Calculated properties

Formula  Symmetry  Functional  Calculated band gap [eV]
BaCuCmSe3  No. 63  HSE06  1.84